Computed values

crystal, case, functional, remark, electronic reaction energy [eV], reaction free energy with each gas at 1 bar (200 °C) [eV], reaction free energy with each gas at 1 bar (300 °C) [eV], reaction free energy with each gas at 1 bar (400 °C) [eV]
reaction Ru(Me-amd)2(CO)2(g) + 3 HCHO(g) → Ru(s) + 2 C2H4(g) + 4 HCN(g) + 5 CO(g) + 6 H2(g), "Me-amd: N,N'-dimethylacetamidinate", r2SCAN+rVV10//rev-vdW-DF2, "this method missed its lab check, putting depositions too far uphill", 12.17, 1.78, -0.02, -1.82
reaction 4/3 AlH3(N(CH3)3)(g) + MoCl4(g) → Mo(s) + 4/3 AlCl3(g) + 4/3 N(CH3)3(g) + 2 H2(g), -, optB88-vdW//rev-vdW-DF2, "this method missed its lab check, putting depositions too far uphill", -3.28, -4.62, -4.88, -5.14
reaction 1/2 [CoCl2]2(g) + 3 SiH3CH3(g) → CoSi2(s) + SiCl2(g) + 3 H2(g) + 3 CH4(g), -, rev-vdW-DF2, "this method missed its lab check, putting depositions too far uphill", -3.45, -5.04, -5.36, -5.69
the reaction Rh(EtCp)(CO)2(g) + 7 O2(g) → Rh(s) + 7 CO2(g) + 2 CO(g) + 9/2 H2(g), -, r2SCAN+rVV10//rev-vdW-DF2, "this method missed its lab check, putting depositions too far uphill", -25.05, -28.87, -29.51, -30.16
the reaction Ir(CH2CHCHCH2)Cp(g) + 5/4 NH3(g) → Ir(s) + 3/4 CpH(g) + CH2CHCHCH2(g) + 5/4 HCN(g) + 3/2 H2(g), -, RPBE//rev-vdW-DF2, "this method missed its lab check, putting depositions too far uphill", 1.73, -0.38, -0.73, -1.08
the reaction NbH3Cp2(g) + 4/3 Si3H8(g) → NbSi2(s) + 2 cyclo[CH(SiH3)CHCHCHCH](g) + 23/6 H2(g), -, rev-vdW-DF2, "this method missed its lab check, putting depositions too far uphill", -1.06, -3.08, -3.47, -3.85
reaction 3 Ir(C2H4)2Cp(g) + 5/2 Si2H6(g) → Ir3Si5(s) + 3 CpH(g) + 6 C2H4(g) + 6 H2(g), -, r2SCAN+rVV10//rev-vdW-DF2, "this method missed its lab check, putting depositions too far uphill", -6.30, -12.46, -13.66, -14.85
reaction 3 Rh(Me-amd)(CO)2(g) + 4 SiH4(g) → Rh3Si4(s) + 9/4 HMe-amd(g) + 3/4 CH3NCCH2(g) + 3/4 HCN(g) + 6 CO(g) + 8 H2(g), "HMe-amd: N,N'-dimethylacetamidine, Me-amd: N,N'-dimethylacetamidinate", r2SCAN+rVV10//rev-vdW-DF2, "this method missed its lab check, putting depositions too far uphill", -0.06, -7.13, -8.45, -9.79
reaction Ni(EtCp)2(g) + 2 SiH3CH3(g) → NiSi2(s) + 2 cyclo[C(CCH2)CHCHCHCH](g) + 6 H2(g) + 2 CH3(g), -, rev-vdW-DF2, "this method missed its lab check, putting depositions too far uphill", 8.24, 2.80, 1.90, 0.98